Simulation summary

Ca2La4Mn2ON [No. 139] was studied in GGA-PBEsol, where its density of states within about 0.2 eV of the Fermi energy equals 1.073 states/eV per atom, its spin polarization around the Fermi energy equals -19.33 % and its largest local spin magnetic moment μ_spin equals 4.096 μ_B.
Ti3GaC [Cmcm] (-1.6% uniaxial strain along [001]) was studied in AM05, where its density of states within about 0.2 eV of the Fermi energy equals 0.704 states/eV per atom.
Within r²SCAN, Pb3Sn2S4Se [No. 160] ((0001)-plane biaxial strain: -1.6%) (remark: doubtful: the cell's symmetry or starting geometry may have kept it from a lower structure) is found to have a unit cell dimension c of 52.46 Å.
Within GGA-PBEsol, ZnAl2Se4 (zinc aluminum selenide) [No. 121] (remark: without LO-TO splitting) is found to have a highest Γ-point phonon frequency of 403 cm^-1.